{"formula": "LiCa2AgAs2", "sg": "Pmc21", "xc": "r²SCAN", "density [g/cm^3]": 4.53, "energy above the convex hull of competing phases [meV per atom]": 1, "cohesive energy E_c [eV atom⁻¹]": 3.46}
{"formula": "hexagonal niobium subnitride", "sg": "No. 194", "observed": "Nb2N (hexagonal close-packed, P63/mmc): density = 8.08 g/cm³ (pycnometry)", "xc": "r²SCAN", "density [g/cm^3]": 8.14, "cohesive energy E_c [eV atom⁻¹]": 6.62, "DOS at E_F [per eV per atom]": 0.527}
{"formula": "hexagonal Li₃Sc₃Ge₂As", "sg": "No. 189", "xc": "r²SCAN", "density [g/cm^3]": 3.97, "energy above the convex hull of competing phases [meV per atom]": 30, "cohesive energy E_c [eV atom⁻¹]": 3.90, "DOS at E_F [per eV per atom]": 0.64}
{"formula": "orthorhombic K₂BrClF₂", "sg": "No. 63", "xc": "r²SCAN+rVV10", "density [g/cm^3]": 2.13, "cohesive energy E_c [eV atom⁻¹]": 3.03}